GGA-PBEsol predicts that K2AgI3 (P-3m1) has a mean electron effective mass of 0.28 electron masses.
r2SCAN+rVV10 gives ordered W₀.₂₅Mo₀.₇₅S₂ (Pmm2) (remark: doubtful) a mean electron effective mass of 0.70 electron masses.
PBE+D3 gives 2H-AgGaO₂ (biaxially strained by -3.6% in the (0001) plane, cell otherwise fixed) a mean electron effective mass of 0.32 electron masses.
GGA-PBEsol gives In4AlP5 (Cm) (-2.25% uniaxial strain along [010], other dimensions held) a mean electron effective mass of 0.09 electron masses.
GGA-PBEsol predicts that a freestanding sheet of YSnSbS₄ (remark: doubtful: differences from other cells or methods may come from unequal k-meshes, smearings or other settings) has a mean electron effective mass of 1.10 electron masses.
LDA predicts that MgGeO₂ (P4mm) has a mean electron effective mass of 0.53 electron masses.
GGA-PBEsol predicts that Na₂S (Pnma) has a mean electron effective mass of 0.25 electron masses.
GLLB-SC gives ordered Mg₀.₅Zn₀.₅S₀.₅Se₀.₅ (P3m1) (external pressure of 6 GPa) a mean electron effective mass of 0.23 electron masses.
PBE+D3 gives K₃P (P6₃/mmc) (shear strain of +5.4% between the [11̄00] and [0001] directions) (remark: doubtful: the gap is so narrow that the bands may be inverted) a mean electron effective mass of 0.11 electron masses.
LDA predicts that KAsF₆ (R3̄) has a mean electron effective mass of 0.97 electron masses.
GGA-PBEsol gives CsLaO₂ (P6₃/mmc) (lattice parameters set to CsInO₂ values) a mean electron effective mass of 0.46 electron masses.
LAK gives SrPbF₄ (P4/nmm) (lattice parameters set to BaPbF₄ values) a mean electron effective mass of 0.68 electron masses.
LDA predicts that Cs₂O (R3̄m) has a mean electron effective mass of 0.35 electron masses.
optB88-vdW predicts that α-AlF₃ has a mean electron effective mass of 1.34 electron masses.
GLLB-SC gives AlGaO3 (R3c) (+1% uniaxial strain along [0001]) a mean electron effective mass of 0.38 electron masses.
GGA-PBEsol gives CsGeI₂Br (Pmmm) ((001)-plane biaxial strain: -1%) a mean electron effective mass of 0.19 electron masses.
r2SCAN+D3(BJ) gives Ga₂AlN₃ (P3m1) (+3% uniaxial deformation along [112̄0]) a mean electron effective mass of 0.21 electron masses.
r²SCAN gives MgCd₄ZnS₆ (P3m1) ((101̄0)-plane biaxial strain: +2.4%) a mean electron effective mass of 0.18 electron masses.
rev-vdW-DF2 gives Sn₂AsF (Pmn2₁) a mean electron effective mass of 0.19 electron masses.
PW91 predicts that SrPbTi₂O₆ (P4mm) (remark: doubtful) has a mean electron effective mass of 0.66 electron masses.
SCAN predicts that SrPbHf2O6 (P4/mmm) (on the lattice of SrPbTi2O6) (remark: doubtful) has a mean electron effective mass of 0.81 electron masses.
GGA-PBE predicts that La₂YLuO₆ (P3m1) ((0001)-plane biaxial strain: -0.75%) has a mean electron effective mass of 1.13 electron masses.
WC gives Ca2PI (R-3m) (+2.4% uniaxial strain along [11-20]) (remark: doubtful) a mean electron effective mass of 0.48 electron masses.
GGA-PBEsol predicts that Cs₂AgInCl₆ double perovskite (Fm3̄m) (biaxially strained by +4.5% in the (001) plane, cell otherwise fixed) has a mean electron effective mass of 0.35 electron masses.
GGA-PBEsol gives KLaSn₂O₆ (Pmm2) a mean electron effective mass of 0.19 electron masses.
LDA gives Sr₃ZrHfTiO₉ (Amm2) ((100)-plane biaxial strain: +1.5%) (remark: doubtful: the result may have an error that comes from the set-up or the analysis) a mean electron effective mass of 0.65 electron masses.
PW91 predicts that ScZnAlO₄ (R3m) ((0001)-plane biaxial strain: -3.6%) has a mean electron effective mass of 0.44 electron masses.
PBE+D3 gives Ge₂N₂O (Cmc2₁) a mean electron effective mass of 0.31 electron masses.
GGA-PBE predicts that ordered Ge₀.₃Si₀.₇ (R3m) ((010)-plane biaxial strain: +1.6%) has a mean electron effective mass of 0.29 electron masses.
GGA-PBEsol predicts that ordered Sn₀.₂₅Ge₀.₂₅Si₀.₅O₂ (Pm) (biaxially strained by +1.5% in the (001) plane, cell otherwise fixed) has a mean electron effective mass of 0.30 electron masses.
r²SCAN gives HgP2 (P21/c) (on the lattice of ZnP2) (remark: doubtful) a mean electron effective mass of 0.67 electron masses.
LDA predicts that Sc2Ge2Te5 (P-3m1) (-1% biaxial strain in the (0001) plane) has a mean electron effective mass of 0.52 electron masses.